First-principles data

| formula | symmetry | case | method | remark | minimum Si–Se interatomic distance in charge state +4 [Å] | minimum Si–Se interatomic distance in charge state +2 [Å] | minimum Si–Se interatomic distance in charge state 0 [Å] |
|---|---|---|---|---|---|---|---|
| alpha-GeSe | Pnma, no. 62 | Si at an interstitial site (Siᵢ) | r²SCAN+rVV10 | this charge state isn't settled | 2.28 | 2.28 | 2.27 |